formula, space group, case, measured, theory, remark, result
ordered Hg0.5Zn0.5S0.5Se0.5, "R3m, no. 160", under 2 GPa, -, PBE, without LO-TO splitting, highest zone-center phonon frequency 268 cm-1
1T-SnSe2, P-3m1, -3% uniaxial strain along [1-100], "unstrained SnSe2 (CdI2 type, P-3m1): smallest direct gap = 1.62 eV (single crystal, 300 K, forbidden direct transitions, optical absorption edge)", GW (G0W0@PBE), -, computed smallest direct gap 1.609 eV
Li2SrTaNbO7, "Cmcm, no. 63", -, -, PBEsol, doubtful, hole mass (harmonic mean over directions) 1.537 m_e
V6OsGe, Pm-3, +1.5% uniaxial strain along [110], -, PBE, -, "density of states within about 0.2 eV of the Fermi level 0.871 states/eV per atom; energy relative to the unstrained cell 2.145 meV/atom; uniaxial stress, positive in tension 3.431 GPa"
Ti6BSi2, "P-62m, no. 189", under +1.5% shear between [1-100] and [0001], -, PW91, -, density of states at the Fermi level 0.609 states/eV per atom
Pb2ScTaO6, P4/mmm, at 4 GPa, -, PBE, -, volume 13 Å³/atom
InGaAl2S5O, "P1, no. 1", "biaxial ε∥ = -3%, (001) plane", -, r2SCAN, -, hole mass (harmonic mean over directions) 1.029 m_e
ordered Sn0.25Si0.75, "R3m, no. 160", "[11-20] axis strained by +1.5%, remaining dimensions unchanged", -, PBEsol, without LO-TO splitting, highest zone-center phonon frequency 459 cm-1
MoWO4, Pc, -, -, SevenNet-l3i5 (machine-learned potential), doubtful: it relaxed to a cell whose proportions differ from the given one's by over 8%, bulk modulus 214 GPa
TaNb2Co8Ni, "Pmm2, no. 25", -, -, PBE, doubtful, density of states within about 0.4 eV of the Fermi level 0.852 states/eV per atom; spin polarisation near the Fermi level -33.25 %
Mo4Mn2C, "Fd-3m, no. 227", -, -, PBE, -, formation energy 0.0 eV/atom
Ag2In2Sb, "Cm, no. 8", -, -, PBEsol, -, formation energy 0.1 eV/atom